Simulation summary

Hf3Zr2Se7Te3 [#156], S_{Se} (site 6 of 7), 1 out of 21 / rev-vdW-DF2 / mean density of states in a window of roughly ±0.4 eV centred on EF: 0.219 states/eV per atom